PBEsol, for the best-conducting or the mean polarisation predicts that MgHgCd (P4mm) (wavelength: 300, thickness: 10) has an energy of the lowest plasmon for the best-conducting or the mean polarisation of 8.20 eV. r2SCAN+rVV10 gives HfCaTl2S4 (#15) a computed band gap of 1.44 eV. r2SCAN meta-GGA gives LaNbO4 (P21) an energy of formation of -3.39 eV/atom. r2SCAN+rVV10 predicts that CdNO3Br (#33) has an energy of formation of -0.70 eV/atom.